{"formula": "Ag4P2S7", "sg": "C2/c", "xc": "DFT-r2SCAN", "Pugh ratio (K/G)": 2.37, "speed of longitudinal sound waves [km s⁻¹]": 3.55, "shear wave velocity [km s⁻¹]": 1.84, "average acoustic velocity [km s⁻¹]": 2.06, "Debye temp. [K]": 221, "κ_min [W/m-K]": 0.52}
{"formula": "C9H14CdN3NaO10", "sg": "P-1", "xc": "r2SCAN+rVV10", "Pugh ratio (K/G)": 2.62, "speed of longitudinal sound waves [km s⁻¹]": 4.32, "shear wave velocity [km s⁻¹]": 2.17, "average acoustic velocity [km s⁻¹]": 2.44, "Debye temp. [K]": 348, "κ_min [W/m-K]": 1.1}